DFT results

We ran rev-vdW-DF2 on the transition state for diffusion of C into the Mo(100) surface (1.3 C atoms/nm², between its most stable site up to 2.15 Å deep and that 2.15 to 4.3 Å deep) and found that its height of C relative to the top atomic plane of the clean surface is -3.82 Å, its r(C–nearest Mo) is 1.99 Å and its C Bader charge is -1.24 e.
We ran rev-vdW-DF2 on the activated complex for carbon diffusion into the aluminum-terminated (100) face of NiAl (1.5 C atoms/nm², between its most stable site up to 2.15 Å deep and that 2.15 to 4.3 Å deep) and found that its height of C relative to the top atomic plane of the clean surface is -2.66 Å, its r(C–nearest Al) is 1.91 Å, its r(C–nearest Ni) is 1.94 Å and its C Bader charge is -1.82 e.